Simulation summary

Mo₄S₄Se₃Te (space group P3m1), (0001) in-plane biaxial strain of +0.75% by PBE+D3(BJ) -> strain along the (0001) plane normal -0.283 %